First-principles data

At the r2SCAN meta-GGA level, Fr3RbHg2F9 [P-3m1, trigonal] shows a magnon bandwidth of 1090 meV.
At the r2SCAN meta-GGA level, Ti3Fe2Ga [P4/mmm] shows a magnon bandwidth of 511 meV.
According to r2SCAN meta-GGA, Y4Co2Zn3 [P2/m] has a magnon bandwidth of 1040 meV.
At the r2SCAN meta-GGA level, Sc4FeAu3 [P4/mmm, tetragonal] shows a magnon bandwidth of 419 meV.
According to r2SCAN meta-GGA, K5V3Br12 [P-62m, hexagonal] has a magnon bandwidth of 36 meV, a quadratic spin-wave dispersion coefficient of 17 meV Å² and an exchange stiffness constant of 0.09 pJ/m.
At the r2SCAN meta-GGA level, BaCo2Ge2 [I4/mmm, tetragonal] (remark: The state that began with all its spins parallel has lost its moments, and lies 26 meV per spin above this order in r2SCAN, which is far less than parallel spins do in the model. So its spins don't follow the model, and none of these values can be relied on) shows a magnon bandwidth of 238 meV and a minimum magnon velocity v_min of 60 km s⁻¹.
At the r2SCAN meta-GGA level, Mn2Pt2O7 [Fd-3m, cubic] shows a magnon bandwidth of 87 meV, a quadratic spin-wave dispersion coefficient of 187 meV Å² and an exchange stiffness constant of 5.1 pJ/m.
At the r2SCAN meta-GGA level, Ag5F8 [C2/m] shows a magnon bandwidth of 309 meV.
At the r2SCAN meta-GGA level, Sc12Co6Al [Im-3, cubic] shows a magnon bandwidth of 317 meV.
At the r2SCAN meta-GGA level, Ca2LaCu2GaO7 [Ima2, orthorhombic] shows a magnon bandwidth of 394 meV and a maximum spin wave speed c_max of 130 km s⁻¹.
At the r2SCAN meta-GGA level, Sr2SmCu2NbO8 [I4/mcm, tetragonal] shows a magnon bandwidth of 439 meV and a maximum spin wave speed c_max of 150 km s⁻¹.
At the r2SCAN meta-GGA level, CaRhRuO6 [P-31c, trigonal] shows a magnon bandwidth of 187 meV.
According to r2SCAN meta-GGA, Hf2NbFe [P4/mmm, tetragonal] has a magnon bandwidth of 359 meV.
According to r2SCAN meta-GGA, Hf5Fe4Zn [P4/mmm, tetragonal] has a magnon bandwidth of 363 meV and a maximum spin wave speed c_max of 29 km s⁻¹.
At the r2SCAN meta-GGA level, AgNiNpO6 [P-31c, trigonal] shows a magnon bandwidth of 181 meV.
At the r2SCAN meta-GGA level, LaZn3Ti4O12 [Im-3] shows a magnon bandwidth of 553 meV.